Calculated properties

Task: estimate the r2SCAN result for Th<sub>3</sub>B<sub>2</sub>C<sub>3</sub> (P2/m) (uniaxial strain ∥ [001]: +2%).
Answer: maximum first-shell Th–neighbour separation r<sub>max</sub> 3.093 Å and ⟨ε<sub>⊥</sub>⟩ -0.371 %